Simulation summary

crystal, symmetry, case, method, remark, result
"amorphous mixed oxide of indium, gallium and zinc in the atomic proportions 3:1:2", -, "In atom (bonded to 5 O at 2.03 to 2.40 Å), defect-free, quenched sample 1", r²SCAN with semicore states, "such values missed their lab check, which had only other elements; a learned potential made the glass", QCC C_Q for In-115 -385 MHz
an isolated pair of neutral K and Y atoms, -, lowest electronic state found, scalar-relativistic r²SCAN, -, E(next) − E(lowest) for the electron configurations found at R = 0.25 Å 0.02 eV; E(next) − E(lowest) for the electron configurations found at R = 0.3 Å 0.51 eV; E(next) − E(lowest) for the electron configurations found at R = 0.35 Å 0.01 eV; E(next) − E(lowest) for the electron configurations found at R = 0.4 Å 0.84 eV; E(next) − E(lowest) for the electron configurations found at R = 0.45 Å 0.84 eV; E(next) − E(lowest) for the electron configurations found at R = 0.5 Å 0.73 eV
amorphous InGaZnO4, -, "Zn atom (neighbours O at 1.96, 1.97, 2.01 and 2.17 Å; nearest metal Ga at 2.99 Å; 2.08 Å from the defect) at an O vacancy (charge +1; the missing O was bonded to 1 In, 1 Ga and 2 Zn; nearest metals Ga at 1.8 Å, Zn at 2.1 Å, Zn at 2.1 Å, In at 2.7 Å and In at 3.2 Å)", HSE06 on r²SCAN geometries, a learned potential made the glass; this form is never the stable one in HSE06, s-like net spin within the atom's PAW radius 0.017 electrons; p spin population ρp inside the atom's PAW sphere 0.016 electrons; d spin density integrated over the atom's PAW sphere 0.008 electrons
β′-NbRu, -, r2SCAN structure, r²SCAN+SOC, the lattice has imaginary phonons at 295 K in one or more functionals, G/A (ballistic) across (001) 1.44 ×10¹⁵ S/m²; G/A (ballistic) across (100) 1.26 ×10¹⁵ S/m²; G/A (ballistic) across (110) 1.26 ×10¹⁵ S/m²; G/A (ballistic) across (101) 1.43 ×10¹⁵ S/m²; G/A (ballistic) across (111) 1.41 ×10¹⁵ S/m²
low quartz (SiO2), -, "Zr-on-Si substitution (Zr_Si), charge 0, atom: O with 1 Si at 1.61 Å and 1 Zr at 1.94 Å, 1.9 Å from the defect", r²SCAN, -, ground-state partial charge on oxygen from Bader analysis -1.45 e; Bader charge difference Δq of O (defective minus pristine crystal) 0.17 e
Mo(110)-(2×1) with 0.5 ML of O in threefold hollow sites, -, "surface Mo atom (bonded to O and 10 Mo, and to O of the adsorbate; 1.1 Å below the adsorbate-free surface's top heavy atom) beside intact adsorbed EtOH, coverage 0.89 per nm²", PBEsol ΔSCF on r²SCAN+rVV10 geometries, -, Mo 3d5/2 XPS peak position on a Fermi-referenced binding-energy scale calibrated with one measured line 228.14 eV; EB(Mo 3d5/2) − EB(substrate Mo 3d5/2) 0.25 eV
monoclinic HfO2, -, "H-on-O substitution (H_O), threefold O site, charge +1, no free-carrier scattering, 1e20 defects/cm³", HSE06 (partly with r²SCAN force constants) + T-matrix and Boltzmann transport, the same calculation in r2SCAN missed its lab check on dopants that give free carriers; the defect's scattering is probably a little low; the host's anharmonic force constants fit less well than usual, average phonon-defect scattering rate at 1.5 THz due to force-constant changes only 1.2 ns⁻¹; average phonon-defect scattering rate at 2 THz due to force-constant changes only 4.5 ns⁻¹; average phonon-defect scattering rate at 3 THz due to force-constant changes only 18 ns⁻¹; average phonon-defect scattering rate at 4 THz due to force-constant changes only 26 ns⁻¹; average phonon-defect scattering rate at 6 THz due to force-constant changes only 58 ns⁻¹; average phonon-defect scattering rate at 8 THz due to force-constant changes only 78 ns⁻¹
one Cl atom replacing one O atom in amorphous In-Zn oxide (In:Zn atomic ratio 1:3), -, mean over sites, DD-PBE0, a learned potential made the glass; not checked against measurements, reaction energy ΔE for V_O (charge 0) + ½Cl2 → filled site (charge +1) with EF at the conduction band minimum (negative if favourable) -1.61 eV; reaction energy ΔE for V_O (charge +2) + ½Cl2 → filled site (charge +1) with EF at the conduction band minimum (negative if favourable) -1.62 eV
a-Si3N4 slab terminated by NH2 (4.3 nm⁻²) and NH (4.3 nm⁻²), -, "HfCl4 adsorbed, 1.16 nm² cell, gas at 10 Pa", transition-state theory on rev-vdW-DF2//r²SCAN+rVV10, not checked against measurements; one patch of a glass that a learned potential made; the slab has a lower form, "lg θeq for molecular adsorption at 250 °C, with no reactions considered 0.0"
zinc-blende InAs, F-43m, "Ba-on-In substitution (Ba_In), with the pure elements as reservoirs", HSE, not checked against measurements, charge-state 0 formation energy (EF at the VB maximum) 0.82 eV
a Si dangling bond (backed by two Si and one O) near the interface of HfO2/SiO2 on Si(001), -, "0.6 Å into the Si from interface 1, the upper (001) face of Si against SiO2, total charge 0, reaction: Si-H → bare Si + H in a nearby bond", HISS, one path at one site in one model; the products have a lower arrangement; the same calculation in HSE06 missed its lab check, reverse energy barrier 0.74 eV; energy of reaction (final minus initial state) 2.62 eV
Rh3Te4, C2/m, "r2SCAN structure, axes b < c < a", LAK, -, resistivity-mean free path product ρλ in the constant-λ approximation (from the orientationally averaged conductivity) 21.4 ×10⁻¹⁶ Ω m²
the gas-phase reaction MoOF4 + SiH3OH → Mo(OSiH3)(OH)F4, -, "second reactant: a molecular model of a lone silanol, in its smallest model; surface modeled: silica", ωB97M-V//ωB97X-D3(BJ) (ωB97X-V for some structures), -, Eckart κ(T) for the highest transition state at T = 100 °C 3.7; Eckart κ(T) for the highest transition state at T = 200 °C 2.2; Eckart κ(T) for the highest transition state at T = 300 °C 1.7; Eckart κ(T) for the highest transition state at T = 400 °C 1.4
the gas-phase dissociative electron attachment e⁻ + WH2Cl → WHCl⁻ + H, -, -, PBE0-D3(BJ)//ωB97X-D3(BJ), not checked against measurements, thermochemical threshold at 0 K 1.44 eV
the gas-phase reaction MoHCp(CO)3 → MoCp(CO)3 + H, -, -, ωB97M(2)//PBE0-D3(BJ), not checked against measurements, 298 K enthalpy of reaction 286.6 kJ mol⁻¹
"amorphous mixed oxide of indium, gallium and zinc in the atomic proportions 4:2:3", -, "O atom (neighbours Zn at 1.95 Å (which has 5 O), In at 2.14 Å (5 O), In at 2.26 Å (5 O), In at 2.28 Å (5 O)), defect-free, quenched sample 3, 1 eV broadening, energy scale calibrated to ZnO's measured peak", r²SCAN with a full core hole, such values missed their lab check; a learned potential made the glass, O K-edge onset energy (σ = 0.25 Mb) 531.66 eV; center of gravity of the O K-edge absorption from 528 to 548 eV 538.35 eV; O K-edge NEXAFS peak position (1st of 4) 533.3 eV; O K-edge NEXAFS peak energy (2nd peak out of 4) 534.7 eV; position of the 3rd of 4 oxygen K-edge X-ray absorption peaks 537.3 eV; energy of the 4th of 4 peaks in the oxygen K-edge X-ray absorption spectrum 541.9 eV
MgO, Fm-3m, "C-on-O substitution (C_O), charge -1, spin 1/2, about D3d symmetry, nucleus: Mg with 5 O at 2.10 to 2.17 Å and 1 C at 2.11 Å, 2.11 Å from the atom with the most spin, mean of 6 alike", r²SCAN on HSE06 geometries, the isotropic part lacks core polarization, A_iso(²⁵Mg) -6.83 MHz; anisotropic ²⁵Mg hyperfine coupling constant b (A∥ = a + 2b) -1.37 MHz
"7.6×10²⁰ cm⁻³ Te-doped SiC (polytype 3C, F-43m, C-site dopant fraction 1.56%)", -, "periodic array of neutral dopants, at the undoped r2SCAN lattice, no spin-orbit coupling", LAK on r²SCAN geometries, the same calculation in HSE06 missed its lab check, "calculated Eg(charged) − Eg(neutral) for the undoped host with as many extra electrons in jellium -0.051 eV; electron optical effective mass (undoped host, same electron concentration, jellium background) 0.377 m_0; Drude plasma frequency of the pristine host with the same electron concentration and a uniform compensating background 2.35 eV"
I in place of one Al atom in the top plane of the Al/Ir-terminated IrAl(110) surface, -, I relaxes off the site, BEEF-vdW on rescaled rev-vdW-DF2 geometries, the same calculation in rev-vdW-DF2 missed its lab check on pure metals, "E_sub (I from HI(g) − ½H2(g), Al to Al(s)) 1.16 eV; ΔE_seg (this site minus the equivalent site at 4.4 Å depth) -6.21 eV"
B in place of Al at the 180° domain wall on (10-10) in wurtzite AlN, -, "the zigzag inversion boundary IDB*, charge 0, one defect per 93 Å² of wall", r²SCAN+rVV10, -, shortest bond length of B at its most favorable position at the domain wall 1.65 Å; Bader partial charge of the boron atom at its most favorable site at the domain wall 2.19 e; shortest bond distance around B in the more stable domain 1.66 Å; B Bader charge in the more stable domain 2.18 e
TaCl4(NH3) + Cl⁺ dissociation channel of isolated TaCl5(NH3)⁺, -, -, ωB97M-V//ωB97X-D3(BJ), not checked against measurements, energy of dissociation at 0 K 6.84 eV
O at the (10-12)[1-210] symmetric tilt grain boundary of hcp Ru, -, "substituting for Ru 1.9 Å from the boundary plane, one solute atom per 0.69 nm²", r²SCAN, this method missed its lab check; the solute relaxes over 1 Å off that site, "solute trapping energy relative to an interstitial site in bulk Ru, negative if trapped 0.09 eV"
interstitial H at the coincidence interface of Pnma NiSi(010) with two sheets of graphene, -, "one solute atom per 1.13 nm², matched at 4:21 surface cells, rotated by 12.6°, graphene strained by 2.4% and 1%", r²SCAN+rVV10, "not checked against measurements; an idealized interface, with no sites tried inside the graphene", "bulk-to-free-surface segregation energy of an interstitial solute, bulk NiSi to NiSi fracture surface (negative ⇒ segregation favoured) -1.65 eV"
gas-phase ion-pair formation e⁻ + Fe(acac)2 → Fe(acac)⁺ + acac⁻ + e⁻, -, acac: acetylacetonato, r²SCAN-D4//ωB97X-D3(BJ), not checked against measurements, thermochemical threshold at 0 K 8.39 eV
Langmuir–Hinshelwood step SiCH3* + H* → CH4* + Si* on Co/Si-terminated CoSi(100), -, -, optB88-vdW//rev-vdW-DF2, the same calculation in rev-vdW-DF2 missed its lab check, Ea relative to separately adsorbed reactants 1.68 eV
uncharged aqueous species [VOCl(OH)(H2O)2], -, "distorted trigonal bipyramidal, doublet", B3LYP-D4/C-PCM with no outer waters, -, O–H bond length for the most positively charged H 0.973 Å; E_ZPE 177.6 kJ mol⁻¹; vanadium coordination number (CN) 5
Li2CdSn, Fm-3m, -, RPBE + Boltzmann transport with electron-phonon scattering, the same calculation in r2SCAN missed its lab check; the lattice has imaginary phonons at 295 K in one or more functionals, intrinsic (phonon-limited) resistivity ρ at 295 K 22.7 micro-ohm cm; EMFP at 295 K (ρλ product / phonon-limited resistivity) 5.30 nm
free-standing (011) slab of polar orthorhombic (Pca21) ZrO2 with 8 cation layers, -, "polar axis c, with 1 × (O²⁻ added on the positive face and O²⁻ taken off on the negative face) per 38 Å² cell", r²SCAN+rVV10, not checked against measurements; includes the effect of the field from its faces' net charge; it may have no barrier to the lower form; only metastable, "surface excess energy per unit area relative to the parent crystal, averaged over both sides 1.927 J/m²; relative energy with the bulk monoclinic (P21/c) phase set to zero 603.5 meV per cation; ΔE above the lowest-energy configuration found for the same film 53 meV per cation"
pair of neutral Cu and Sr atoms in vacuum, -, "lowest electronic state found, relative to the separate atoms", scalar-relativistic ωB97M-V, not checked against measurements, interaction potential at an internuclear distance of 0.6 Å 995.8 eV; interaction potential at an internuclear distance of 0.7 Å 552.2 eV; interaction potential at an internuclear distance of 0.8 Å 312.3 eV; interaction potential at an internuclear distance of 0.9 Å 185.5 eV; interaction potential at an internuclear distance of 1 Å 114.8 eV; interaction potential at an internuclear distance of 1.1 Å 72.90 eV
bare Co(0001), -, "reaction AcOH → C2H3O2* + H* (by C-H scission; AcOH = acetic acid), 0.84 nm² cell", rev-vdW-DF2//r²SCAN+rVV10, not checked against measurements, "reaction energy with the products still adsorbed, referenced to the separated reactants -0.64 eV"
rebonded SB-stepped Si(001)-2×1 surface (otherwise bare), -, "reaction H* + H* → H2(g) (recombinative desorption) at the two atoms of the upper terrace's last dimer (Si-H and Si-H), 4.73 nm² cell", rev-vdW-DF2//r²SCAN+rVV10, "not checked against measurements; the steps were kept buckled, though a level form with spins is lower in some methods", "ΔEr to the adsorbed product state, prior to desorption 1.67 eV"
gaseous HfCl3(OSiMe3), -, name: trichloro(trimethylsiloxo)hafnium, r²SCAN-D4//ωB97X-D3(BJ), not checked against measurements, first vertical ionization energy 9.87 eV; adiabatic ionization energy 9.32 eV; electron affinity (adiabatic) 0.69 eV; anion VDE 2.20 eV